Simulation summary

Q: What does LAK ΔSCF on r²SCAN geometries give for an O atom (neighbours Zn at 2.04 Å (which has 4 O), In at 2.06 Å (4 O), In at 2.13 Å (4 O); 1.87 Å from the defect) at an O vacancy (charge +2; the missing O was bonded to 4 In; nearest metals In at 2.1 Å, In at 2.2 Å, In at 2.4 Å, In at 2.8 Å and Zn at 3.0 Å) in amorphous ternary oxide containing indium and zinc in a mole ratio of 1 to 2 (remark: not checked against measurements; a learned potential made the glass; includes a lasting rearrangement of the glass; without the cell's charged background, about 0.2 eV higher per unit of positive charge)?
A: The O 1s chemical shift in binding energy, referenced to the average of all O sites in the defect-free film is 0.48 eV.

Q: What does HSE06 ΔSCF on r²SCAN+rVV10 geometries give for an O atom (bonded to H and C, and to Ti of the surface) of intact adsorbed iPrOH on TiO2(001) (anatase, hydroxylated, terminal OH at 4.7 nm⁻²) (coverage 0.78 per nm²) (remark: not checked against measurements; the real surface's full reconstruction is left out)?
A: The core-level O 1s binding-energy shift (relative to O bonded to H and C in gaseous iPrOH) is 0.38 eV.

Q: What does LAK ΔSCF on r²SCAN geometries give for an O atom (neighbours In at 2.02 Å (which has 6 O), In at 2.15 Å (7 O), In at 2.16 Å (5 O), In at 2.30 Å (4 O); 3.28 Å from the defect) at an O vacancy holding one H (charge -1; as H on metal; the missing O was bonded to 3 In and 1 Ga; nearest metals In at 2.0 Å, Ga at 2.1 Å, In at 2.2 Å, In at 2.4 Å and Ga at 3.2 Å) in amorphous In-Ga oxide (In:Ga = 1:1) (remark: not checked against measurements; a learned potential made the glass; it may ionize in a larger cell; metals trap two of the electrons, and in HSE06 such forms are almost never as stable as charge +1; without the cell's charged background, about 0.2 eV higher per unit of positive charge)?
A: The O 1s chemical shift in binding energy, referenced to the average of all O sites in the defect-free film is -0.81 eV.

Q: What does r²SCAN ΔSCF give for an O atom (neighbours Ga at 1.82 Å (which has 4 O), In at 2.05 Å (4 O), Zn at 2.17 Å (4 O); 3.08 Å from the defect) at an O vacancy holding one H (charge +1; as H on metal; the missing O was bonded to 2 In and 1 Ga; nearest metals Ga at 1.7 Å, In at 2.1 Å, Zn at 3.3 Å, In at 3.4 Å and In at 3.6 Å) in amorphous InGaZnO4 with a low mass density of 4.75 g cm⁻³ (remark: not checked against measurements; a learned potential made the glass; includes a lasting rearrangement of the glass; without the cell's charged background, about 0.2 eV higher per unit of positive charge)?
A: The O 1s chemical shift in binding energy, referenced to the average of all O sites in the defect-free film is -0.14 eV.

Task: estimate the r²SCAN ΔSCF result for an O atom (neighbours Zn at 1.98 Å (which has 4 O), In at 2.12 Å (5 O), In at 2.13 Å (5 O), In at 2.31 Å (6 O)) in amorphous In-Zn oxide (In:Zn = 1:3) (defect-free, quenched sample 2) (remark: not checked against measurements; a learned potential made the glass).
Answer: O 1s chemical shift in binding energy, referenced to the average of all O sites in the defect-free film -0.32 eV

Q: What does HSE06 ΔSCF on r²SCAN+rVV10 geometries give for an O atom (in C7H5CoO2; bonded to C) of reacted CoCp(CO)2 (inserted into a surface Si-O bond) on dehydrated amorphous SiO2 with strained, exposed Si sites and 1.4 free OH/nm² (coverage 0.69 per nm²) (remark: not checked against measurements; one small patch, and a learned potential made the glass; the surface is metastable, as it has a lower form; other products may be lower)?
A: The core-level O 1s binding-energy shift (relative to O bonded to C in gaseous CoCp(CO)2) is -1.93 eV.

Q: What does PBEsol ΔSCF on r²SCAN+rVV10 geometries give for a surface O atom (bonded to H and 2 La, and to Zr of the adsorbate; donating an H bond to O; 0.1 Å above the adsorbate-free surface's top heavy atom) beside the adsorbed product of the step O-H* + ZrCp(NMe2)3 → O-Zr(C5H5)(NMe2)2* + HNMe2 on hydroxylated hexagonal La2O3(0001) surface at a coverage of 10.0 OH nm⁻² (coverage 0.83 per nm²) (remark: its lab check passed, but had no case like this; one of several forms of this termination; the surface is metastable, as it has a lower form; the substrate's O line converged slowly; the product may have lower forms; a little less sure, as it converged slowly)?
A: The ΔBE(O 1s) vs. the substrate peak is 2.23 eV.

Q: What does r²SCAN ΔSCF on r²SCAN+rVV10 geometries give for an O atom (in ClMoO2; bonded to Mo; one of 2 alike) of the adsorbed product of the step O-H* + MoO2Cl2 → O-MoO2Cl* + HCl on OH- and H-passivated Si(100)-2×1 (one of each per dimer, OH lining one side of the row and H the other) (coverage 0.85 per nm²) (remark: not checked against measurements; the product may have lower forms; less sure, as electrons probably drifted into a level that the hole pulls down)?
A: The O 1s core-level shift (CLS) from the line of O bound to Mo in gas-phase MoO2Cl2 is -3.10 eV and the O 1s final-state shift (screening part only) vs. Mo-bonded O in MoO2Cl2(g) is -2.06 eV.

Q: What does PBEsol ΔSCF on HSE06 geometries give for an O atom (bonded to 2 Si at 1.60 to 1.61 Å with an angle of 131°; 4.4 Å from the defect's centre; 2.0 Å into the amorphous SiO2 from the interface) at an O vacancy (charge +2; 0.7 Å into the amorphous SiO2 from the interface) in a stack of amorphous SiO2 with an orthorhombic Hf0.5Zr0.5O2(100) overlayer (remark: atoms' shifts narrowly missed their lab check; one small model of the interface; the alloy is an ordered stand-in; atoms move off their sites; not converged with the cell's size)?
A: The O 1s binding energy shift with respect to the same atom without the defect is 0.79 eV and the O 1s core-level shift in the initial-state approximation, with respect to the same atom in the absence of the defect is -0.10 eV.

Q: What does r²SCAN ΔSCF on HSE06 geometries give for an O atom (bonded to 1 Ga at 1.92 Å, 1 Zn at 2.10 Å and 2 In at 2.15 to 2.29 Å; 6.9 Å into the amorphous InGaZnO4 from the interface) in a stack of Al2O3 on InGaZnO4 (both amorphous) (remark: atoms' shifts narrowly missed their lab check; one small model of the interface)?
A: The O 1s chemical shift from the average binding energy in the bulk-like region of the amorphous InGaZnO4 is -0.06 eV.

Q: What does PBEsol ΔSCF on r²SCAN geometries give for Pb substituting for In (PbIn) in bixbyite In2O3 (Ia-3, #206) (charge +1, on the In site with 6 O at 2.13 to 2.23 Å, atom: O with 1 Pb at 2.14 Å and 3 In at 2.21 to 2.26 Å, 2.1 Å from the defect) (remark: such values missed their lab check)?
A: The change in oxygen 1s binding energy from its perfect-crystal value is 0.58 eV.

Task: estimate the LAK ΔSCF on r²SCAN geometries result for an O atom (neighbours Ga at 1.84 Å (which has 4 O), Ga at 1.89 Å (5 O), Ga at 2.13 Å (5 O); 2.47 Å from the defect) at an O vacancy holding one H (charge -1; as H on metal; the missing O was bonded to 3 Ga; nearest metals Ga at 1.3 Å, Ga at 1.6 Å, Ga at 2.6 Å, Ga at 3.5 Å and Ga at 3.5 Å) in am-Ga2O3 (remark: not checked against measurements; a learned potential made the glass; metals trap two of the electrons, and in HSE06 such forms are almost never as stable as charge +1; without the cell's charged background, about 0.2 eV higher per unit of positive charge).
Answer: O 1s chemical shift in binding energy, referenced to the average of all O sites in the defect-free film -1.11 eV

Task: estimate the RPBE ΔSCF on r²SCAN+rVV10 geometries result for an O atom (bonded to H and C; donating an H bond to O) of intact adsorbed acetylacetone (enol) on clean Cu(111) surface (coverage 1.14 per nm²) (remark: not checked against measurements).
Answer: core-level O 1s binding-energy shift (relative to O bonded to H and C in gaseous Hacac, after adding the adsorbate-free surface's work function) -1.12 eV

Task: estimate the HSE06 ΔSCF on r²SCAN geometries result for an O atom (of a hydroxyl; neighbours Zn at 1.94 Å (which has 4 O), Ga at 1.96 Å (5 O), Zn at 2.23 Å (5 O); H at 0.978 Å; 0.98 Å from the defect) at interstitial H (charge +1; as a hydroxyl; nearest metals Ga at 2.3 Å, Zn at 2.4 Å, Ga at 2.5 Å, Zn at 2.7 Å and Ga at 2.9 Å) in amorphous In-Ga-Zn oxide (In:Ga:Zn = 1:2:1) (remark: a learned potential made the glass; without the cell's charged background, about 0.2 eV higher per unit of positive charge).
Answer: O 1s chemical shift in binding energy, referenced to the average of all O sites in the defect-free film 1.95 eV

Q: What does r²SCAN ΔSCF on HSE06 geometries give for an O atom (bonded to 3 Al at 1.74 to 1.92 Å; 1.0 Å into the amorphous Al2O3 from the interface) in a stack of Al2O3 on SiO2 (both amorphous) (remark: atoms' shifts narrowly missed their lab check; one small model of the interface)?
A: The O 1s chemical shift from the average binding energy in the bulk-like region of the amorphous Al2O3 is -0.21 eV.

Q: What does r²SCAN ΔSCF on HSE06 geometries give for an O atom (bonded to 2 Hf at 2.03 to 2.07 Å and 1 La at 2.27 Å; bonded to the added La; 2.0 Å into the monoclinic HfO2 from the interface) at an O vacancy with 2 La in place of 2 Hf beside it (charge -2; 1.0 Å into the monoclinic HfO2 from the interface) in a stack of layer of (001)-oriented m-HfO2 with an amorphous SiO2 underlayer (remark: atoms' shifts narrowly missed their lab check; one small model of the interface; includes a wider rearrangement of the stack)?
A: The O 1s binding energy shift with respect to the same atom without the defect is -0.67 eV.

Task: estimate the r²SCAN ΔSCF on r²SCAN+rVV10 geometries result for an O atom (bonded to H and C, and to Ir of the surface; donating an H bond to O) of intact adsorbed acetylacetone (enol) on bare Ir(111) (coverage 0.98 per nm²) (remark: not checked against measurements).
Answer: core-level O 1s binding-energy shift (relative to O bonded to H and C in gaseous Hacac, after adding the adsorbate-free surface's work function) -1.06 eV, initial-state part of the O 1s shift (relative to O bonded to H and C in gaseous Hacac, after adding the adsorbate-free surface's work function) 1.85 eV and final-state (screening) part of the O 1s shift (relative to O bonded to H and C in gaseous Hacac, after adding the adsorbate-free surface's work function) -2.91 eV

Task: estimate the LAK ΔSCF on r²SCAN geometries result for an O atom (neighbours Ga at 1.89 Å (which has 5 O), Ga at 1.92 Å (5 O), In at 2.13 Å (5 O); 2.59 Å from the defect) at an O vacancy holding one H (charge +1; as H on metal; the missing O was bonded to 3 In and 1 Ga; nearest metals Ga at 2.1 Å, In at 2.2 Å, In at 2.3 Å, In at 2.6 Å and Zn at 3.6 Å) in a-InGaZnO (In:Ga:Zn = 3:2:1) (remark: not checked against measurements; a learned potential made the glass; without the cell's charged background, about 0.2 eV higher per unit of positive charge).
Answer: O 1s chemical shift in binding energy, referenced to the average of all O sites in the defect-free film -0.17 eV

Task: estimate the LAK ΔSCF on r²SCAN geometries result for an O atom (of a hydroxyl; neighbours Ga at 1.88 Å (which has 4 O), In at 2.36 Å (5 O); H at 0.993 Å; 0.99 Å from the defect) at an O vacancy holding two H (charge +2; as one H on metal and a hydroxyl; the missing O was bonded to 3 In and 1 Ga; nearest metals Ga at 1.7 Å, In at 2.3 Å, In at 2.6 Å, In at 2.9 Å and In at 3.3 Å) in amorphous In-Ga-Zn oxide (In:Ga:Zn = 3:1:1) (remark: a learned potential made the glass; without the cell's charged background, about 0.2 eV higher per unit of positive charge).
Answer: O 1s chemical shift in binding energy, referenced to the average of all O sites in the defect-free film 1.60 eV

Task: estimate the r²SCAN ΔSCF result for an O atom (of a hydroxyl; neighbours In at 2.13 Å (which has 5 O), In at 2.16 Å (6 O); H at 0.973 Å; 0.97 Å from the defect) at interstitial H (charge +1; as a hydroxyl; nearest metals In at 2.6 Å, In at 2.7 Å, Ga at 2.9 Å, In at 3.0 Å and Ga at 3.1 Å) in a-InGaZnO (In:Ga:Zn = 3:1:2) (remark: a learned potential made the glass; without the cell's charged background, about 0.2 eV higher per unit of positive charge).
Answer: O 1s chemical shift in binding energy, referenced to the average of all O sites in the defect-free film 1.82 eV

Task: estimate the HSE06 ΔSCF on r²SCAN geometries result for an O atom (neighbours Ga at 1.85 Å (which has 4 O), Zn at 1.93 Å (4 O), Zn at 1.96 Å (4 O); 2.81 Å from the defect) at interstitial H (charge -1; as H on metal; nearest metals Ga at 1.6 Å, Ga at 2.3 Å, Zn at 2.6 Å, Zn at 3.1 Å and Zn at 3.3 Å) in a-InGaZnO (In:Ga:Zn = 1:3:6) (remark: not checked against measurements; a learned potential made the glass; usually not the lowest form at this charge; without the cell's charged background, about 0.2 eV higher per unit of positive charge).
Answer: O 1s chemical shift in binding energy, referenced to the average of all O sites in the defect-free film -0.14 eV

Q: What does LAK ΔSCF on r²SCAN geometries give for an O atom (neighbours Ga at 1.94 Å (which has 4 O), Ga at 1.98 Å (3 O), In at 2.23 Å (6 O), In at 2.41 Å (5 O); 1.71 Å from the defect) at an O vacancy (charge 0; the missing O was bonded to 1 In and 2 Ga; nearest metals Ga at 1.4 Å, In at 1.9 Å, Ga at 2.0 Å, In at 3.5 Å and In at 3.6 Å) in a-InGaZnO (In:Ga:Zn = 4:1:1) (remark: not checked against measurements; a learned potential made the glass)?
A: The O 1s chemical shift in binding energy, referenced to the average of all O sites in the defect-free film is 0.82 eV.

Q: What does r²SCAN ΔSCF give for an O atom (bonded to 2 Al at 1.70 to 1.80 Å and 1 Mo at 2.37 Å; 2.4 Å into the amorphous Al2O3 from the electrode's outer plane) in a stack of amorphous Al2O3 sandwiched between two Mo(110) electrodes (remark: atoms' shifts narrowly missed their lab check; one small model of the interface; the stack has a lower, rebuilt form; the shift's zero is unsure by a few tenths of an eV)?
A: The O 1s peak shift toward higher binding energy from the average position in a-Al2O3 at 3 to 5.5 Å from the metal surface is -0.81 eV.

Task: estimate the PBEsol ΔSCF on r²SCAN+rVV10 geometries result for an O atom (in C2H4O; bonded to C, and to Si of the surface) of reacted MeCHO (turned into C2H6NO (with NH2 from the slab, on Si)) on amorphous Si2N2O with 1.7 NH2, 3.4 OH and 3.4 NH per nm² (coverage 0.85 per nm²) (remark: not checked against measurements; one small patch, and a learned potential made the glass; the surface is metastable, as it has a lower form; other products may be lower).
Answer: core-level O 1s binding-energy shift (relative to O bonded to C in gaseous MeCHO) -1.33 eV

Q: What does PBEsol ΔSCF on r²SCAN+rVV10 geometries give for an O atom (in C5H13O2Si; bonded to C and Si, and to 2 Mo of the surface) of reacted Si(nPr)(OMe)3 (split into C5H13O2Si (on Mo) and CH3O (on Mo)) on bare Mo(110) (coverage 0.65 per nm²) (remark: not checked against measurements; other products may be lower)?
A: The core-level O 1s binding-energy shift (relative to O bonded to C and Si in gaseous Si(nPr)(OMe)3, after adding the adsorbate-free surface's work function) is -0.18 eV.

Task: estimate the r²SCAN ΔSCF result for an O atom (bonded to 2 Hf at 1.99 to 2.00 Å and 1 Ti at 2.04 Å; 2.1 Å into the monoclinic HfO2(001) from the electrode's outer plane) in a stack of TiN(111)/HfO2(001)/TiN(111) heterostructure with HfO2 in the monoclinic phase (remark: atoms' shifts narrowly missed their lab check; one small model of the interface; the shift's zero is unsure by a few tenths of an eV).
Answer: O 1s peak shift towards higher binding energy from the average position in monoclinic HfO2(001) at 3 to 5.5 Å from the metal surface -0.50 eV

Task: estimate the HSE06 ΔSCF on r²SCAN+rVV10 geometries result for an O atom (bonded to H and C, and to Hf of the surface) of intact adsorbed hexafluoroacetylacetone (enol) on clean (-111) face of HfO2 in the monoclinic phase (coverage 0.76 per nm²) (remark: not checked against measurements; at best metastable, as a reacted form is lower).
Answer: core-level O 1s binding-energy shift (relative to O bonded to H and C in gaseous Hhfac) -1.22 eV

Q: What does HSE06 ΔSCF give for an O atom (bonded to 2 Ge at 1.91 Å and 1 Al at 1.91 Å; 0.5 Å into the amorphous Al2O3 from the interface) in a stack of Al2O3 on Ge(001) (remark: atoms' shifts narrowly missed their lab check; one small model of the interface)?
A: The O 1s chemical shift from the average binding energy in the bulk-like region of the amorphous Al2O3 is 0.68 eV.

Q: What does PBEsol ΔSCF on r²SCAN+rVV10 geometries give for an O atom (in C13H17HfO; bonded to C and Hf, and to Ru of the surface) of reacted Hf(MeCp)2Me(OMe) (split into C13H17HfO (on Ru) and CH3 (on Ru)) on clean Ru(0001) surface (coverage 0.63 per nm²) (remark: not checked against measurements; other products may be lower)?
A: The core-level O 1s binding-energy shift (relative to O bonded to C and Hf in gaseous Hf(MeCp)2Me(OMe), after adding the adsorbate-free surface's work function) is 0.36 eV.

Task: estimate the PBEsol ΔSCF on r²SCAN+rVV10 geometries result for an O atom (in CH3O; bonded to C, and to Si of the surface) of reacted MeOH (split into CH3O (on Si) and H (on N)) on β-Si3N4 (0001) surface without adsorbates (coverage 0.67 per nm²) (remark: not checked against measurements; the surface is metastable, as it has a lower form; other products may be lower).
Answer: chemical shift ΔEb of the O 1s binding energy relative to O bound to H and C in gaseous methyl alcohol -1.74 eV

Q: What does LAK ΔSCF on r²SCAN geometries give for an O atom (of a hydroxyl; neighbours Ga at 1.94 Å (which has 5 O), Ga at 2.01 Å (5 O); H at 0.983 Å; 0.98 Å from the defect) at interstitial H (charge +1; as a hydroxyl; nearest metals Ga at 2.4 Å, Ga at 2.5 Å, Zn at 2.8 Å, Zn at 2.9 Å and Zn at 3.3 Å) in amorphous Ga-Zn oxide (Ga:Zn = 2:1) (remark: a learned potential made the glass; includes a lasting rearrangement of the glass; without the cell's charged background, about 0.2 eV higher per unit of positive charge)?
A: The O 1s chemical shift in binding energy, referenced to the average of all O sites in the defect-free film is 1.27 eV.

Q: What does r²SCAN ΔSCF on r²SCAN+rVV10 geometries give for an O atom (in C2F3O2; bonded to C, and to Al of the surface) of the adsorbed product of the step OH* + CF3COOH → O2CCF3* + H2O on hydroxylated α-Al2O3(0001), with 15.3 bridging OH per nm² (coverage 0.73 per nm²) (remark: not checked against measurements; the product may have lower forms)?
A: The O 1s core-level shift (CLS) from the line of O bound to C in gas-phase CF3COOH is -2.68 eV, the ΔBE_initial(O 1s) vs. O bonded to C in CF3COOH(g) is -1.11 eV and the O 1s final-state shift (screening part only) vs. C-bonded O in CF3COOH(g) is -1.57 eV.